At the HSE06 level, the (11-20) surface of InGa4PAs4 [R3m, No. 160] (6.0 Å thin film) shows an avg. NN distance r_NN of 2.435 angstrom, a slab thickness d between the centres of the outermost atoms of 4.878 angstrom and a shortest interatomic distance d_min of 2.327 angstrom.

According to r²SCAN, the (001) surface of CaPdIn2 [Cmcm, No. 63] (11.6 Å thin film) has an avg. NN distance r_NN of 2.804 angstrom, a slab thickness d between the centres of the outermost atoms of 10.75 angstrom and a shortest interatomic distance d_min of 2.730 angstrom.

At the r²SCAN level, the (100) surface of Sc2NiIn2Sn4 [Cmmm] (8.5 Å film) shows an avg. NN distance r_NN of 2.781 angstrom, a slab thickness d between the centres of the outermost atoms of 6.645 angstrom and a shortest interatomic distance d_min of 2.596 angstrom.

At the r²SCAN level, the (10-10) surface of CaAu2In [P6_3/mmc, No. 194] (12.2 Å thin film) shows an avg. NN distance r_NN of 2.859 angstrom, a slab thickness d between the centres of the outermost atoms of 10.64 angstrom and a shortest interatomic distance d_min of 2.754 angstrom.

According to HSE06, the (010) surface of BaTeI [Immm] (9.7 Å film) has an avg. NN distance r_NN of 3.220 angstrom, a slab thickness d between the centres of the outermost atoms of 9.471 angstrom and a shortest interatomic distance d_min of 2.765 angstrom.

At the r²SCAN level, the (100) surface of PtNi3 [I4/mmm, No. 139] (3.6 Å thin film) shows an avg. NN distance r_NN of 2.429 angstrom, a slab thickness d between the centres of the outermost atoms of 2.075 angstrom and a shortest interatomic distance d_min of 2.406 angstrom.

At the PBEsol level, a (001) film of Sc2GaSn3 (about 8 Å thick (on the ordered crystal's own axes), with Al for the outermost Sn) shows an avg. NN distance r_NN of 2.919 angstrom, a thickness t measured between outermost atomic centres of 4.463 angstrom and a d_NN between a substituted site and the rest of the film of 2.919 angstrom.

At the r²SCAN level, the (101) surface of V5Cr4Zn [P4/mmm, No. 123] (5.7 Å thin film) shows an avg. NN distance r_NN of 2.339 angstrom, a slab thickness d between the centres of the outermost atoms of 4.913 angstrom and a shortest interatomic distance d_min of 2.229 angstrom.

According to r²SCAN, the (100) surface of Ru2Co3 [C2/m, No. 12] (7.2 Å thin film) has an avg. NN distance r_NN of 2.479 angstrom, a slab thickness d between the centres of the outermost atoms of 6.296 angstrom and a shortest interatomic distance d_min of 2.470 angstrom.

At the r²SCAN+D3(BJ) level, an ultrathin sheet of CuNb2Se6 [C2/m, No. 12] (2-layer stack) shows an avg. NN distance r_NN of 2.485 angstrom, a thickness t measured between outermost atomic centres of 10.12 angstrom and an average interlayer spacing of 6.272 angstrom.

At the PBEsol level, a (110) slab of HfTa2Mn3 (t ≈ 9 Å, outermost Mn atoms replaced with Co) shows an avg. NN distance r_NN of 2.514 angstrom, a thickness t measured between outermost atomic centres of 6.801 angstrom and a d_NN between a substituted site and the rest of the film of 2.450 angstrom.

According to PBEsol, the (11-20) surface of Co3Al [P-6m2, No. 187] (5.1 Å thin film) has an avg. NN distance r_NN of 2.353 angstrom, a slab thickness d between the centres of the outermost atoms of 4.304 angstrom and a shortest interatomic distance d_min of 2.305 angstrom.